With rev-vdW-DF2, we obtain for an ordered monolayer of the alcohol C18H38O (R-OH → RO* + ½ H2, R = octadecyl) on bare Cu(100) substrate (5.26 molecules/nm², 2 per cell) a number of gauche bonds in the tails of 0 per cell, a mean number of bonds to the surface of 3 per molecule and a mean bond length from the molecule's O to the surface's Cu of 2.11 Å. Calculations on Si_Al substitutional defect at a 90° Shockley partial with As core in aluminium arsenide (space group F-43m) (Burgers vector 1/6⟨112⟩, line along ⟨110⟩, glide plane (111), core structure: glide set, with the double-period reconstruction, one defect per 16.1 Å of line) with DFT (r2SCAN) yield a distance from Si to its nearest atom (at the core, charge +1) of 2.35 Å, a Löwdin charge of Si (at the core, charge +1) of 0.42 e, a distance of its best site from the core's centre (charge +1) of 6.5 Å and an excess Voronoi volume of its best site in the clean core (charge +1) of -3.6 %. Calculations on an O atom (bonded to 2 In and 2 Ga; to 1 In and 2 Ga without the defect; 2.38 Å from the defect) at interstitial H (charge -1; as H on metal; nearest metals Ga at 1.6 Å, In at 2.1 Å, Ga at 2.8 Å, Ga at 2.8 Å and Ga at 2.8 Å) in amorphous In-Ga oxide (In:Ga = 1:2) with DFT (r2SCAN) (remark: such values missed their lab check; a learned potential made the glass; usually not the lowest form at this charge) yield a quadrupole coupling C_Q of ¹⁷O of 4.28 MHz and a field-gradient asymmetry η of 0.87. With DFT (r2SCAN), we obtain for a Si dangling bond (backed by two Si and one Ge, a model of the Pb1 centre) near the interface of SiO2 on strained Si0.5Ge0.5(001), lattice-matched in-plane to Si (1.0 Å into the Si0.5Ge0.5 from interface 1, total charge 0, reaction: Si• + H2O → Si-OH + H) (remark: one path at one site in one model; the released atom ends up bonded, not free; an end point may not be fully relaxed; not checked against measurements) a forward barrier of 1.76 eV. Calculations on the reaction 1/2 S2(g) → S(surface) on S/Si(100), coverage 10.2 S nm⁻², adsorbed on the clean p(2×2) buckled-dimer reconstruction (A = 1.18 nm² per surface cell) with RPBE//r²SCAN+rVV10 (remark: r2SCAN+rVV10 missed its lab check on metals; a rebuilt layer, which a real surface needn't reach) yield a mean reaction energy (from zero up to this coverage) of -1.75 eV and a mean reaction energy (from 6.8 per nm² up to this coverage) of -1.25 eV. With r²SCAN+rVV10, we obtain for the band of the rock of NH2 bonded to Al (6 modes per cell) at the reacting site before the step N-H* + HfCl4 → N-HfCl3* + HCl on AlN(10-10), with one NH2 on each top Al and one H on each top N (0.9 nm² cell) a harmonic wavenumber (intensity-weighted mean) of 730 cm-1 and a harmonic wavenumber with D in place of H of 542 cm-1. With ωB97M-V/SMD//B3LYP-D4, we obtain for the wet-etch step in which aqueous HF breaks the In-O bond of In(OH)2(H2O)-OSn(OH)3 (cluster model of an IGZO- or ITO-type oxide of In, Ga, Zn or Sn) (with 3 extra explicit water molecules and 1 M etchant, route where the new group first attaches to the metal) (remark: this method missed its lab check; the metal has fewer neighbors than in many solids, so may react far more easily than its film; the metal may hold too few waters; ωB97M-V's barriers on metals are below measured ones; forms with a further bridge, which can be much lower, were left out) a log10 of the Eyring rate per bond in s⁻¹ (25 °C, 1 mol/L of etchant) of 4.5. Calculations on the reaction Fe* + Hhfac(g) → Fe(hfac)* + H* (on O) at a top Fe atom (originally bonded to 5 O) on bare α-Fe2O3(01-12) (1.35 nm² cell) with RPBE//r²SCAN+rVV10 (remark: not checked against measurements) yield a reaction energy of the ligand's uptake of -0.39 eV.